Task: estimate the detailed balance with unit sticking on rev-vdW-DF2 result for CO2(ads) on the mixed Mo–Si termination of tetragonal MoSi2(110) (remark: this method missed its lab check on binding energies).
Answer: log10(kd/s⁻¹) for desorption at 200 °C 6.8, log10(kd/s⁻¹) for desorption at 300 °C 8.5 and log10(kd/s⁻¹) for desorption at 400 °C 9.7

Q: What does HSE06 on r2SCAN geometries give for an O atom (bonded to 4 Zn at 1.91 to 2.05 Å) in amorphous Ga-Zn oxide (Ga:Zn = 1:5) (defect-free, quenched sample 1) (remark: such values missed their lab check; a learned potential made the glass)?
A: The ¹⁷O C_Q is 1.92 MHz.

Q: What does B2GP-PLYP-D3(BJ)//ωB97X-D3(BJ) give for the gas-phase ion-pair formation e⁻ + Si(CH2Ph)Cl3 → SiCl3⁻ + CH2Ph⁺ + e⁻ (remark: not checked against measurements)?
A: The thermochemical threshold at 0 K is 7.74 eV.

Task: estimate the r2SCAN+rVV10 result for the reaction Si-O + HBr → Si-Br + H-O of one molecule with one Si-O bond in porous methylated silica glass (SiCOH) containing two CH3 groups per three Si (modeled by Si27C18O45H54) (site selected as typical, Si–O distance 1.61 Å, first shell of 4 O for the attacked Si and 2 Si for the leaving O, Si–O–Si = 143°) (remark: not checked against measurements; the glass is a bond-switching model).
Answer: energy of the pre-reaction complex relative to the gas-phase molecule and the bare glass -0.39 eV

Task: estimate the LAK on r2SCAN geometries result for a Ga atom (bonded to 4 O; 2.77 Å from the defect) at an O vacancy (charge +2; the missing O was bonded to 1 In, 1 Ga and 1 Zn; nearest metals Zn at 1.7 Å, Ga at 2.0 Å, In at 2.3 Å, Ga at 2.6 Å and Ga at 2.8 Å) in amorphous mixed oxide of indium, gallium and zinc in the atomic proportions 1:3:2 (remark: such values missed their lab check; a learned potential made the glass).
Answer: ⁷¹Ga C_Q -17.9 MHz

Q: What does PBE0-D3(BJ)//ωB97X-D3(BJ) give for gaseous LaH(OMe)2 (name: hydridodimethoxolanthanum) (remark: not checked against measurements)?
A: The vertical IE is 8.00 eV, the adiabatic ionization energy (rearranged cation) is 6.83 eV, the vertical first electron affinity is 0.52 eV, the EA_adiab is 0.57 eV and the vertical detachment energy of the anion is 0.68 eV.

Q: What does rev-vdW-DF2 give for solid Ga(MeCN)Cl3 (molecular crystal, space group P21/c)?
A: The mean Ga-Cl bond length is 2.168 angstrom, the mean Ga-N bond length is 1.969 angstrom, the minimum intermolecular Cl–H distance is 2.80 angstrom, the nearest Cl–Cl distance between neighbouring molecules is 3.58 angstrom, the minimum intermolecular Cl–C distance is 3.54 angstrom and the minimum intermolecular Ga–C distance is 4.18 angstrom.

Q: What does non-spin-polarized r2SCAN+rVV10//rev-vdW-DF2 give for the reaction CH3C* → CH3* + C* on Mo(110) (remark: the same calculation in rev-vdW-DF2 missed its lab check; these minima needn't be the lowest)?
A: The ETS − E_min, with min the local minimum just before the transition state is 1.501 eV and the reverse barrier from the local minimum just after the transition state is 1.371 eV.

Task: estimate the ωB97X-D3(BJ) result for gaseous SiH2MeCl⁺ (doublet, cation of: chloro(methyl)silane).
Answer: Hirshfeld spin on the Me ligand 0.63 and Cl Hirshfeld spin population 0.12

Task: estimate the optB88-vdW//rev-vdW-DF2 result for CH3C(O)CHCCHC* dissociation to CH2C(O)CHCCHC* + H* at the (111) surface of iridium (remark: not checked against measurements).
Answer: ΔrE for separately adsorbed species -0.08 eV

Q: What does r²SCAN give for an O atom (bonded to 3 Ga; 2.57 Å from the defect) at interstitial H (charge -1; as H on metal; nearest metals Ga at 1.5 Å, Ga at 2.7 Å, Ga at 2.9 Å, Ga at 3.1 Å and Ga at 3.4 Å) in amorphous Ga2O3 (remark: not checked against measurements; a learned potential made the glass; usually not the lowest form at this charge; without the cell's charged background, about 0.2 eV higher per unit of positive charge; with the core hole its sign may differ)?
A: The initial-state O 1s core-level binding energy shift relative to the O average in the defect-free film is -0.22 eV and the defect-induced initial-state shift in the O 1s binding energy of the same atom is -0.03 eV.

Q: What does RPBE//rev-vdW-DF2 give for Ni(CO)4* on Ni(111) (remark: the same calculation in rev-vdW-DF2 missed its lab check; some starts fell apart, so it may be short-lived)?
A: The Ead (negative = bound) is -1.13 eV and the formation energy relative to Ni(s), CH4(g), H2O(g) and H2(g) is 7.09 eV.